Relaxed structures from a DFT study of Ga on Si's site near the interface of SiO2 on the polar faces of Al0.25Ga0.75N

They can include metastable forms and reference structures, such as a clean host or a free molecule. Learned potentials proposed many of the starting structures, and made any amorphous part.

A periodic cell (Al20Ga60H6N75O73Si32, charge -1), relaxed in r2SCAN:
266
Lattice="11.4786 0 0 -0.4415 11.4701 0 0.8757 -0.6175 24.9292" pbc="T T T"
N 2.318 8.838 0.449
N 8.505 7.17 0.506
N 4.64 11.066 0.593
N 9.421 4.156 0.688
N 6.256 4.894 0.749
N 3.31 5.718 0.728
N 0.175 6.449 0.709
N 5.434 7.935 0.696
N 1.052 3.398 0.846
N 10.773 9.567 0.845
N 1.902 0.425 0.86
N 10.393 1.132 0.928
N 7.244 1.907 0.868
N 4.154 2.697 0.947
N 7.803 10.329 0.858
Ga 10.309 7.716 1.241
Ga 4.11 9.303 1.227
Ga 3.763 0.852 1.317
Ga 11.172 4.702 1.345
Ga 8.047 5.402 1.267
Ga 1.936 7.036 1.274
Ga 7.236 8.518 1.319
Al 1.073 10.072 1.277
Ga 6.811 0.089 1.358
Ga 9.034 2.393 1.41
Ga 2.805 3.974 1.431
Al 5.037 6.175 1.384
Al 9.507 10.858 1.445
Al 0.613 1.661 1.457
Ga 5.928 3.172 1.504
N 10.301 7.732 3.215
N 4.135 9.237 3.224
N 1.13 9.995 3.194
N 6.803 0.099 3.305
N 3.754 0.865 3.285
N 0.654 1.656 3.319
N 11.197 4.7 3.286
N 8.062 5.458 3.25
N 5.034 6.228 3.281
N 1.999 7.025 3.257
N 7.186 8.493 3.264
N 9.474 10.804 3.314
N 9.003 2.415 3.35
N 5.937 3.216 3.413
N 2.835 4.007 3.36
Ga 1.976 0.339 3.882
Ga 10.354 1.134 3.937
Ga 9.421 4.22 3.934
Al 6.347 4.987 3.93
Al 3.29 5.759 3.913
Ga 0.19 6.494 3.882
Ga 8.545 7.234 3.905
Al 5.452 7.998 3.876
Al 2.41 8.774 3.886
Ga 10.814 9.512 3.872
Ga 7.691 10.284 3.925
Ga 4.602 11.032 3.925
Ga 7.239 1.885 3.974
Ga 4.149 2.665 3.951
Ga 1.059 3.447 3.954
N 1.973 0.356 5.821
N 6.36 4.992 5.821
N 3.269 5.772 5.809
N 0.221 6.47 5.848
N 5.451 8.042 5.782
N 2.442 8.756 5.806
N 10.815 9.527 5.815
N 10.355 1.129 5.865
N 7.229 1.857 5.904
N 4.149 2.668 5.883
N 1.029 3.464 5.88
N 9.48 4.232 5.877
N 8.564 7.264 5.855
N 7.662 10.325 5.877
N 4.637 11.024 5.884
Al 1.965 7.001 6.425
Al 6.805 0.104 6.489
Ga 3.736 0.858 6.482
Ga 0.653 1.641 6.478
Ga 9.019 2.415 6.467
Ga 5.932 3.204 6.495
Ga 2.818 3.978 6.467
Al 11.221 4.72 6.466
Ga 8.117 5.482 6.528
Ga 5.044 6.265 6.518
Ga 10.346 7.761 6.48
Ga 7.212 8.522 6.51
Al 4.178 9.271 6.462
Ga 1.097 10.047 6.469
Ga 9.473 10.796 6.459
N 11.229 4.702 8.346
N 1.975 6.978 8.312
N 6.812 0.13 8.377
N 3.72 0.908 8.424
N 0.693 1.603 8.412
N 9.024 2.409 8.381
N 5.907 3.248 8.441
N 2.855 3.941 8.397
N 10.333 7.792 8.425
N 4.225 9.251 8.367
N 1.121 10.114 8.423
N 9.493 10.786 8.389
N 8.079 5.468 8.474
N 5.1 6.268 8.505
N 7.179 8.5 8.469
Ga 2.428 8.767 8.942
Ga 10.357 1.123 8.986
Ga 7.252 1.933 9.03
Al 4.159 2.693 8.954
Ga 1.073 3.418 9.044
Ga 9.465 4.193 9.029
Ga 0.184 6.492 8.979
Ga 7.71 10.303 9.008
Ga 4.609 11.065 9.032
Al 2.006 0.395 9.053
Al 6.362 4.971 9.14
Ga 3.308 5.712 9.056
Ga 8.566 7.264 9.121
Ga 10.839 9.564 9.103
Al 5.464 8.031 9.174
N 4.132 2.737 10.785
N 10.352 1.145 10.886
N 9.484 4.135 10.935
N 0.228 6.518 10.904
N 2.424 8.688 10.855
N 7.756 10.313 10.916
N 2.036 0.442 10.968
N 7.304 1.948 10.974
N 1.034 3.348 10.982
N 3.253 5.733 11.032
N 4.605 11.056 10.996
N 6.366 4.947 11.084
N 8.594 7.268 11.059
N 10.902 9.612 11.092
N 5.396 8.102 11.163
Al 1.95 6.981 11.297
Ga 6.852 0.137 11.511
Ga 11.245 4.705 11.544
Ga 3.851 1.003 11.554
Al 0.61 1.576 11.555
Al 9.07 2.399 11.559
Ga 5.857 3.099 11.587
Ga 1.276 10.104 11.617
Ga 9.495 10.853 11.558
Ga 2.8 3.903 11.657
Ga 8.2 5.43 11.664
Ga 7.268 8.568 11.696
Al 3.982 9.391 11.693
Ga 5.028 6.228 11.816
Ga 10.395 7.779 11.759
O 5.069 1.954 13.03
O 2.707 10.035 12.954
O 11.795 1.048 13.194
O 9.371 2.183 13.25
H 2.812 3.757 13.173
O 7.075 0.031 13.276
O 11.385 5.154 13.294
H 10.583 7.882 13.276
O 8.69 5.254 13.389
O 7.612 8.971 13.451
O 5.07 5.868 13.613
O 9.195 11.072 13.685
Si 10.364 1.13 13.947
Si 7.596 10.471 14.025
Si 10.073 5.254 14.212
O 3.243 7.557 14.227
Si 5.202 2.237 14.648
Ga 2.998 9.304 14.682
O 6.382 3.382 14.754
Si 4.105 6.325 14.838
O 4.668 9.952 14.799
O 3.727 2.677 15.163
O 2.985 5.187 15.202
O 10.055 6.58 15.188
O 10.143 4.033 15.267
O 10.619 1.471 15.504
O 5.624 0.992 15.565
O 7.079 10.584 15.557
O 1.133 3.224 15.694
Si 2.677 3.725 15.81
Si 5.476 10.884 15.805
O 7.719 5.595 15.886
Si 11.047 2.963 16.037
Si 7.085 4.079 16.047
O 1.833 9.517 16.003
O 4.959 6.614 16.258
Si 8.905 6.678 16.302
O 8.569 8.263 16.583
O 10.828 9.676 16.728
O 8.088 3.023 16.757
O 5.856 4.298 17.088
Si 0.878 9.384 17.256
O 4.991 10.546 17.319
O 2.926 3.789 17.387
Si 9.389 9.4 17.421
O 10.579 3.055 17.602
Si 5.515 5.803 17.588
O 8.512 10.736 17.722
O 9.42 6.17 17.757
O 0.935 7.912 18
Si 9.017 2.974 18.094
O 6.852 6.293 18.446
O 1.31 10.515 18.37
Si 3.093 4.615 18.739
O 4.329 5.668 18.676
Si 5.333 -0.46 18.86
O 8.826 1.605 18.914
Si 8.353 5.789 18.917
O 9.809 8.936 18.927
Si 8.397 0.059 19.036
O 4.395 0.867 19.03
O 1.784 5.525 19.025
O 8.51 4.176 19.079
O 6.822 -0.019 19.265
Si 1.312 7.046 19.324
O 4.378 9.732 19.749
O 3.385 3.429 19.793
Si 1.622 -0.367 19.872
O 2.068 1.183 20.045
Si 3.565 1.843 20.048
O 2.533 7.816 20.056
O 8.82 6.506 20.291
O 11.514 6.848 20.326
Si 9.891 9.861 20.266
O 8.598 10.814 20.348
O 11.136 10.884 20.349
Si 3.232 9.112 20.722
O 2.125 10.279 20.898
Si 10.112 7.114 21.066
O 4.401 1.871 21.433
O 9.972 8.702 21.373
O 5.795 -0.284 22.092
O 3.657 8.652 22.235
Si 5.271 1.151 22.563
O 10.062 6.433 22.569
O 5.352 4.165 23.248
O 6.157 8.632 23.166
O 6.473 1.927 23.341
O 11.491 4.283 23.285
O 1.565 7.32 23.252
O 10.22 1.913 23.384
O 8.791 4.091 23.389
O 2.763 4.701 23.352
O 7.395 6.24 23.415
O 1.56 0.874 23.49
O 4.691 6.601 23.544
Si 2.721 8.38 23.549
Ga 6.033 10.371 23.536
O 8.22 -0.568 23.578
O 8.726 8.318 23.612
O 10.351 10.338 23.621
O 4.138 0.685 23.709
Ga 7.03 3.705 23.727
Ga 1.201 5.579 23.682
Si 8.95 6.731 23.702
O 2.035 9.865 23.687
Si 10.225 3.459 23.8
Ga 11.297 0.583 23.875
Si 4.215 5.069 23.858
Si 6.156 7.234 23.85
Si 2.741 -0.046 24.026
Si 8.88 9.851 24.015
H 8.084 1.259 24.771
H 1.958 2.774 24.75
H 11.591 9.04 24.753
H 5.114 2.118 24.861

A periodic cell (Al20Ga60H6N75O73Si32, net moment 1 μB), relaxed in r2SCAN:
266
Lattice="11.4786 0 0 -0.4415 11.4701 0 0.8757 -0.6175 24.9292" pbc="T T T"
N 2.307 8.83 0.425
N 8.494 7.166 0.502
N 4.625 11.062 0.578
N 9.408 4.151 0.673
N 6.245 4.89 0.732
N 3.299 5.712 0.71
N 0.162 6.442 0.691
N 5.425 7.93 0.675
N 1.891 0.42 0.846
N 1.043 3.393 0.829
N 10.763 9.564 0.826
N 7.79 10.325 0.844
N 10.381 1.128 0.913
N 7.229 1.903 0.853
N 4.143 2.695 0.938
Ga 8.035 5.396 1.249
Ga 1.926 7.03 1.248
Ga 10.3 7.711 1.218
Ga 4.098 9.297 1.201
Ga 6.796 0.086 1.339
Ga 3.752 0.85 1.302
Ga 11.161 4.695 1.321
Ga 7.221 8.513 1.301
Al 1.065 10.067 1.253
Al 0.602 1.658 1.436
Ga 9.02 2.388 1.388
Ga 2.794 3.972 1.415
Al 5.025 6.172 1.363
Al 9.495 10.853 1.425
Ga 5.916 3.171 1.489
N 8.046 5.454 3.235
N 1.989 7.022 3.236
N 10.289 7.729 3.195
N 7.169 8.492 3.249
N 4.122 9.236 3.206
N 1.118 9.995 3.174
N 6.784 0.099 3.291
N 3.741 0.866 3.276
N 0.643 1.658 3.302
N 8.985 2.415 3.334
N 2.823 4.007 3.348
N 11.185 4.696 3.266
N 5.021 6.228 3.264
N 9.459 10.804 3.297
N 5.92 3.217 3.403
Ga 0.182 6.489 3.849
Ga 10.802 9.509 3.838
Ga 1.963 0.339 3.858
Ga 10.341 1.138 3.904
Ga 4.133 2.667 3.94
Ga 1.048 3.449 3.934
Ga 9.41 4.22 3.908
Al 6.329 4.988 3.912
Al 3.279 5.759 3.894
Ga 8.529 7.23 3.873
Al 5.434 7.997 3.857
Al 2.398 8.772 3.858
Ga 7.672 10.283 3.895
Ga 4.584 11.028 3.907
Ga 7.221 1.885 3.952
N 1.959 0.36 5.806
N 10.342 1.14 5.839
N 6.337 4.995 5.81
N 3.259 5.777 5.797
N 0.216 6.466 5.819
N 8.544 7.26 5.826
N 5.428 8.043 5.772
N 2.426 8.759 5.781
N 10.8 9.527 5.785
N 7.207 1.859 5.891
N 4.13 2.674 5.884
N 1.021 3.47 5.868
N 9.47 4.236 5.857
N 7.637 10.326 5.852
N 4.612 11.022 5.879
Ga 0.642 1.649 6.446
Ga 9.001 2.423 6.428
Al 11.213 4.725 6.444
Al 1.954 7.009 6.396
Ga 10.335 7.748 6.419
Ga 1.087 10.044 6.43
Ga 9.453 10.803 6.394
Al 6.78 0.106 6.462
Ga 3.719 0.864 6.466
Ga 5.915 3.211 6.478
Ga 2.803 3.994 6.463
Ga 8.097 5.476 6.492
Ga 5.025 6.27 6.514
Ga 7.194 8.518 6.471
Al 4.151 9.266 6.451
N 11.223 4.709 8.334
N 1.966 6.986 8.283
N 9.461 10.806 8.324
N 6.779 0.132 8.363
N 3.696 0.919 8.428
N 0.681 1.617 8.392
N 9 2.421 8.351
N 5.891 3.256 8.441
N 2.842 3.969 8.407
N 8.054 5.452 8.443
N 10.323 7.771 8.359
N 7.169 8.491 8.438
N 4.193 9.244 8.371
N 1.088 10.123 8.395
N 5.083 6.28 8.522
Ga 10.339 1.138 8.914
Al 4.142 2.715 8.936
Ga 7.692 10.297 8.928
Al 1.978 0.397 9.006
Ga 7.233 1.939 8.985
Ga 1.063 3.428 9.031
Ga 9.456 4.203 8.992
Ga 0.196 6.506 8.957
Ga 8.569 7.237 9.04
Ga 2.392 8.762 9.014
Ga 10.781 9.549 8.977
Ga 4.569 11.046 9.005
Al 6.343 4.983 9.138
Ga 3.281 5.755 9.078
Al 5.455 8.048 9.171
N 10.329 1.169 10.817
N 4.122 2.764 10.781
N 7.749 10.304 10.847
N 9.494 4.144 10.904
N 0.262 6.553 10.876
N 10.787 9.585 10.947
N 2.005 0.417 10.975
N 7.306 1.955 10.969
N 1.032 3.343 10.99
N 8.653 7.197 10.969
N 4.601 11.092 10.966
N 6.351 4.959 11.115
N 3.243 5.817 11.073
N 5.499 8.127 11.165
Ga 6.877 0.16 11.398
Ga 3.833 1.018 11.444
Ga 1.071 10.094 11.425
Ga 9.464 10.877 11.427
Al 0.56 1.571 11.544
Al 9.073 2.423 11.506
Ga 11.252 4.734 11.512
Al 1.928 7.047 11.475
Ga 5.851 3.111 11.589
Ga 7.4 8.486 11.585
Ga 2.79 3.939 11.659
Ga 8.211 5.411 11.661
Ga 10.398 7.756 11.717
Ga 5.029 6.281 11.848
N 2.053 8.733 12.239
Al 4.77 9.618 12.153
O 5.168 1.921 13.018
O 3.183 9.254 12.979
O 6.169 10.619 12.995
O 11.62 0.872 13.111
O 9.264 2.152 13.206
H 2.868 3.745 13.169
H 10.527 7.911 13.23
O 11.399 5.19 13.261
O 8.709 5.204 13.382
O 7.779 8.667 13.391
O 8.882 11.067 13.551
O 4.993 6.191 13.672
Si 10.204 1.049 13.893
Si 7.494 10.138 13.924
Si 10.096 5.216 14.205
Si 5.245 2.153 14.647
O 6.31 3.389 14.823
O 4.529 9.922 14.895
O 2.991 7.289 15.037
Ga 2.979 9.041 14.992
Si 4.137 6.176 15.053
O 3.737 2.326 15.221
O 10.238 3.951 15.204
O 3.243 4.821 15.166
O 10.044 6.509 15.213
O 5.865 0.905 15.44
O 10.543 1.369 15.432
O 7.016 10.37 15.434
O 1.185 3.013 15.653
Si 2.741 3.457 15.839
Si 5.474 10.811 15.828
O 7.746 5.455 15.946
O 1.629 9.676 15.934
Si 11.078 2.832 15.977
Si 7.112 3.952 16.13
Si 8.9 6.572 16.339
O 5.089 6.367 16.402
O 8.483 8.138 16.601
O 8.166 2.873 16.718
O 10.667 9.662 16.728
Si 0.734 9.428 17.233
O 5.967 4.081 17.274
O 5.008 10.58 17.349
O 2.944 3.618 17.415
Si 9.251 9.312 17.437
O 10.645 2.917 17.548
O 8.283 10.587 17.734
Si 5.582 5.582 17.756
O 9.455 6.096 17.787
O 0.886 7.954 17.965
Si 9.093 2.831 18.066
O 1.165 10.559 18.339
O 6.904 6.121 18.584
Si 3.028 4.517 18.741
O 1.755 5.516 18.841
O 4.347 5.465 18.781
Si 5.27 -0.413 18.893
O 8.906 1.464 18.887
O 9.72 8.864 18.929
O 4.281 0.877 19.01
Si 8.436 5.648 18.968
Si 8.31 -0.019 19.063
O 8.616 4.034 19.057
Si 1.315 7.028 19.24
O 6.737 0.081 19.319
O 4.314 9.764 19.746
Si 1.507 -0.431 19.883
O 3.157 3.374 19.865
O 2.599 7.731 19.938
Si 3.461 1.804 20.091
O 1.998 1.085 20.153
O 8.916 6.348 20.338
O 11.574 6.824 20.316
Si 9.807 9.784 20.272
O 11.011 10.853 20.34
O 8.477 10.688 20.362
Si 3.184 9.047 20.673
O 1.975 10.107 20.837
Si 10.176 7.045 21.086
O 4.388 1.86 21.413
O 9.968 8.627 21.366
O 5.761 -0.293 22.089
O 3.622 8.601 22.182
Si 5.26 1.152 22.554
O 10.119 6.42 22.613
O 6.14 8.626 23.143
O 5.34 4.15 23.234
O 1.537 7.318 23.243
O 6.473 1.921 23.317
O 11.5 4.243 23.273
O 2.753 4.706 23.332
O 10.193 1.897 23.377
O 8.787 4.089 23.371
O 7.401 6.235 23.394
O 1.546 0.864 23.476
O 4.692 6.59 23.524
Si 2.707 8.368 23.52
Ga 6.02 10.363 23.521
O 8.207 -0.578 23.563
O 8.718 8.308 23.599
O 10.338 10.327 23.603
O 4.122 0.708 23.703
Ga 7.024 3.701 23.707
Ga 1.183 5.569 23.662
Si 8.955 6.722 23.698
O 2.057 9.869 23.654
Si 10.215 3.445 23.784
Si 4.206 5.063 23.838
Si 6.155 7.227 23.826
Ga 11.283 0.573 23.857
Si 2.735 -0.044 24.014
Si 8.867 9.842 24.001
H 1.949 2.772 24.732
H 11.578 9.035 24.733
H 8.067 1.258 24.757
H 5.099 2.117 24.852

A periodic cell (Al20Ga60H6N75O73Si32, net moment 1 μB), relaxed in r2SCAN:
266
Lattice="11.4786 0 0 -0.4415 11.4701 0 0.8757 -0.6175 24.9292" pbc="T T T"
N 8.536 7.177 0.506
N 2.355 8.842 0.478
N 4.678 11.08 0.635
N 9.461 4.165 0.722
N 5.456 7.941 0.742
N 6.282 4.898 0.783
N 3.34 5.719 0.777
N 0.214 6.453 0.759
N 1.95 0.425 0.885
N 7.283 1.914 0.902
N 1.093 3.402 0.891
N 10.818 9.576 0.877
N 7.844 10.335 0.886
N 10.434 1.134 0.963
N 4.19 2.698 0.981
Ga 8.079 5.411 1.285
Ga 1.976 7.048 1.319
Ga 10.347 7.723 1.268
Ga 7.27 8.521 1.342
Ga 4.142 9.316 1.267
Al 1.121 10.073 1.313
Ga 6.85 0.095 1.394
Ga 3.804 0.857 1.369
Ga 9.077 2.402 1.441
Ga 11.213 4.708 1.388
Al 5.068 6.179 1.427
Al 0.659 1.661 1.489
Ga 5.964 3.179 1.539
Ga 2.846 3.978 1.481
Al 9.549 10.86 1.481
N 1.182 10.002 3.236
N 6.848 0.106 3.346
N 3.799 0.874 3.34
N 11.251 4.71 3.332
N 8.108 5.468 3.281
N 5.076 6.239 3.329
N 2.05 7.038 3.306
N 10.354 7.74 3.254
N 7.232 8.498 3.298
N 4.181 9.248 3.273
N 0.708 1.662 3.356
N 9.053 2.426 3.386
N 2.883 4.019 3.414
N 9.527 10.808 3.355
N 5.979 3.226 3.453
Ga 2.023 0.34 3.929
Ga 0.25 6.503 3.927
Ga 8.597 7.241 3.933
Al 5.497 8.009 3.919
Al 2.461 8.783 3.939
Ga 10.871 9.516 3.914
Ga 10.407 1.144 3.963
Ga 7.287 1.896 3.998
Ga 4.193 2.676 4.001
Ga 1.107 3.454 3.999
Ga 9.474 4.235 3.966
Al 6.392 5.001 3.963
Al 3.335 5.775 3.97
Ga 7.74 10.289 3.95
Ga 4.648 11.037 3.974
N 5.503 8.057 5.839
N 2.026 0.353 5.877
N 10.418 1.144 5.898
N 7.284 1.871 5.933
N 4.195 2.682 5.942
N 1.087 3.475 5.932
N 9.549 4.251 5.916
N 6.41 5.01 5.861
N 3.319 5.798 5.878
N 0.303 6.48 5.904
N 8.632 7.272 5.891
N 2.503 8.77 5.868
N 10.888 9.531 5.87
N 7.72 10.333 5.908
N 4.687 11.029 5.947
Al 6.863 0.117 6.507
Ga 3.783 0.868 6.531
Ga 0.719 1.651 6.515
Ga 9.078 2.433 6.474
Ga 5.987 3.219 6.516
Ga 2.867 4.007 6.525
Al 11.293 4.742 6.523
Ga 8.174 5.489 6.548
Al 2.031 7.035 6.52
Ga 10.424 7.753 6.517
Ga 7.275 8.525 6.529
Al 4.226 9.275 6.538
Ga 1.173 10.045 6.547
Ga 9.537 10.806 6.465
Ga 5.095 6.281 6.579
N 6.882 0.146 8.399
N 9.085 2.433 8.394
N 11.32 4.735 8.416
N 2.062 7.055 8.432
N 9.563 10.805 8.4
N 3.76 0.921 8.482
N 0.767 1.609 8.459
N 5.967 3.263 8.469
N 2.906 3.988 8.461
N 8.14 5.466 8.498
N 10.435 7.768 8.466
N 7.266 8.498 8.494
N 4.279 9.254 8.473
N 1.206 10.104 8.533
N 5.156 6.292 8.58
Ga 10.423 1.154 8.966
Ga 7.314 1.956 9.018
Al 4.209 2.722 8.956
Ga 9.545 4.212 9.039
Ga 7.779 10.305 8.978
Al 2.055 0.393 9.131
Ga 1.138 3.422 9.104
Ga 0.316 6.515 9.124
Ga 8.667 7.248 9.11
Ga 10.891 9.551 9.087
Ga 4.669 11.081 9.053
Al 6.417 4.989 9.16
Ga 3.348 5.766 9.175
Al 5.56 8.052 9.238
Ga 2.523 8.797 9.18
N 4.186 2.761 10.781
N 10.394 1.189 10.869
N 9.571 4.138 10.945
N 7.823 10.309 10.904
N 7.375 1.991 11.002
N 8.757 7.201 11.044
N 4.736 11.15 10.971
N 2.061 0.423 11.098
N 1.091 3.321 11.059
N 6.426 4.954 11.116
N 3.323 5.77 11.136
N 0.397 6.518 11.06
N 10.839 9.584 11.055
N 5.621 8.119 11.217
N 2.278 8.69 11.241
Ga 6.978 0.197 11.426
Ga 9.537 10.889 11.408
Ga 3.909 1.016 11.514
Al 9.13 2.432 11.563
Ga 5.896 3.115 11.576
Ga 11.32 4.709 11.581
Al 0.61 1.562 11.655
Ga 2.875 3.905 11.673
Ga 8.271 5.404 11.65
Ga 7.496 8.486 11.658
Ga 5.109 6.258 11.827
Ga 10.503 7.745 11.801
Ga 1.05 10.148 11.791
Al 2.065 6.911 11.916
Al 4.893 9.678 12.17
O 3.174 9.28 12.285
O 5.045 1.828 12.978
O 6.248 10.681 13.016
O 11.561 0.808 13.197
H 2.919 3.688 13.178
O 9.234 2.077 13.252
H 10.672 7.924 13.319
O 8.685 5.125 13.375
O 11.399 5.071 13.361
O 7.743 8.645 13.484
O 4.951 5.953 13.643
O 2.7 7.211 13.81
O 8.819 11.021 13.853
Si 10.141 0.984 13.999
Si 7.433 10.106 14.049
Si 10.049 5.16 14.225
Ga 2.518 9.078 14.282
O 4.227 9.847 14.401
Si 5.06 2.131 14.586
O 6.207 3.304 14.66
Si 3.795 6.205 14.727
O 3.582 2.522 15.128
O 2.775 5.007 15.11
O 9.982 6.496 15.169
O 10.063 3.939 15.27
O 5.475 0.788 15.368
O 10.441 1.356 15.534
O 6.636 10.209 15.453
Si 5.058 10.65 15.589
O 0.988 3.021 15.73
O 7.521 5.639 15.712
Si 2.517 3.559 15.79
Si 6.883 4.131 15.901
O 1.851 9.152 15.933
Si 10.885 2.836 16.072
O 4.535 6.656 16.172
Si 8.748 6.652 16.183
O 8.484 8.258 16.397
O 7.881 3.097 16.633
O 10.829 9.532 16.575
O 5.602 4.376 16.865
O 4.463 10.343 17.061
Si 0.84 9.179 17.168
Si 9.358 9.357 17.234
O 2.802 3.688 17.345
O 8.541 10.752 17.43
Si 5.236 5.833 17.469
O 10.334 2.957 17.609
O 9.165 6.133 17.66
O 0.836 7.732 17.944
Si 8.738 2.954 18.008
O 6.603 6.303 18.301
O 1.28 10.338 18.253
O 4.123 5.602 18.61
Si 4.665 10.795 18.624
Si 8.229 -0.054 18.732
O 8.396 1.547 18.709
Si 2.942 4.489 18.72
O 6.685 -0.449 18.776
Si 8.095 5.776 18.823
O 9.678 8.885 18.752
O 4.37 0.753 18.919
O 8.229 4.155 18.994
O 1.603 5.343 19.042
Si 1.158 6.887 19.299
O 4.171 9.588 19.611
O 3.312 3.284 19.725
Si 1.089 10.944 19.758
O 2.049 1.001 19.95
Si 3.533 1.696 19.972
O 2.393 7.622 20.043
Si 9.734 9.822 20.086
O 8.45 10.793 20.079
O 11.008 10.812 20.148
O 8.6 6.483 20.191
O 11.308 6.78 20.233
Si 3.086 8.95 20.656
O 1.933 10.073 20.827
Si 9.907 7.082 20.968
O 9.756 8.685 21.221
O 4.387 1.75 21.345
O 5.814 -0.317 22.098
O 3.61 8.554 22.151
Si 5.283 1.13 22.526
O 9.926 6.423 22.471
O 6.115 8.645 23.227
O 6.487 1.933 23.274
O 5.357 4.166 23.288
O 11.469 4.358 23.306
O 1.554 7.338 23.312
O 10.281 1.931 23.413
O 8.798 4.08 23.435
O 2.773 4.695 23.404
O 1.597 0.866 23.524
O 7.376 6.249 23.452
Si 2.757 8.365 23.545
O 8.251 -0.56 23.603
O 4.679 6.606 23.592
O 8.734 8.331 23.627
O 10.383 10.338 23.629
Ga 6.06 10.392 23.57
O 4.172 0.724 23.711
Ga 7.036 3.69 23.745
Ga 1.226 5.591 23.733
Si 8.934 6.738 23.701
O 2.146 9.88 23.673
Si 10.248 3.476 23.833
Ga 11.335 0.582 23.909
Si 4.225 5.067 23.909
Si 6.146 7.243 23.9
Si 2.795 -0.036 24.05
Si 8.912 9.858 24.038
H 8.13 1.263 24.805
H 2.007 2.783 24.795
H 11.638 9.044 24.784
H 5.125 2.105 24.893
